DFT results

Formula & Case & Theory & Remark & ²H quadrupolar coupling constant (C_Q) [MHz] & Electric-field-gradient (EFG) asymmetry η \\
\hline
InGaZnO4 quenched into the amorphous state at 270 K ps⁻¹ & H atom (neighbours Zn at 1.66 Å (which has 3 O), Zn at 1.76 Å (3 O); nearest O at 2.79 and 2.80 Å) at an O vacancy holding one H (charge +1; as H on metal; the missing O was bonded to 1 In and 3 Zn; nearest metals Zn at 1.9 Å, Zn at 1.9 Å, Zn at 2.3 Å, In at 2.4 Å and Ga at 3.6 Å) & HSE06 on r²SCAN geometries & such values missed their lab check, which had only other elements; a learned potential made the glass & 0.055 & 0.61 \\